The initial uptake of MoCl5 after the inhibitor benzenethiol (100 Pa; a full layer wherever it stays) on bare Mo(110) versus amorphous Si3N4 with 4.3 NH2 and 4.3 NH per nm² (precursor at 10 Pa) was studied in transition-state theory on optB88-vdW//r2SCAN+rVV10 (no better than guessing on published processes) (remark: r2SCAN+rVV10 missed its lab check on sticking probabilities; first steps on ideal surfaces, not a film's selectivity; one patch of a glass that a learned potential made; the limits are for a further step that takes 1 s or no time; the slab has a lower form; this approach missed its lab check on selectivity; uptake on Mo(110) may be too high; uptake on Si3N4 may be too high), where its lower bound on log10(r_uptake on Mo(110) / r_uptake on Si3N4) at 400 °C equals 10.4, its lower bound on log10(r_uptake on Mo(110) / r_uptake on Si3N4) at 550 °C equals 9.6, its upper limit of the common logarithm of the uptake rate on Mo(110) divided by that on Si3N4, 400 °C equals 20.4 and its upper limit of the common logarithm of the uptake rate on Mo(110) divided by that on Si3N4, 550 °C equals 17.7.